formula & space group & system & functional & mean atomic volume [A^3/atom] \\
\hline
LiLa$_{2}$TaO$_{6}$ & No. 14 & - & PBEsol & 12.7 \\
SnZnTe2 & R-3m & at 2 GPa & PBEsol & 25.4 \\